Simulation summary

crystal  space group  functional  mass density [g cm⁻³]  mean NN distance [Å]  unit-cell edge length a [Å]  c-axis lattice parameter [Å]  mean bond length between the Al site and its 4 nearest neighbours [Å]
In3Al5P6As2  R3m  PBEsol  3.701  2.432  4.008  78.84  2.424